LiV3O8 [P21/m] | HSEsol | computed smallest direct gap: 3.42 eV
orthorhombic CdCs$_{2}$Ge$_{3}$S$_{8}$ [P2$_{1}$2$_{1}$2$_{1}$, orthorhombic] | PBE0 | computed smallest direct gap: 4.31 eV [measured: band gap = 3.38 eV (orthorhombic)]
orthoferrite SmFeO3 [Pnma] | HSEsol (remark: 4f levels left out) | computed smallest direct gap: 3.51 eV [measured: optical gap = 2.06 eV]
monoclinic FeGe$_{3}$K$_{2}$Se$_{8}$ [P2$_{1}$, monoclinic] | PBE0 | computed smallest direct gap: 3.03 eV [measured: band gap = 1.95 eV (monoclinic)]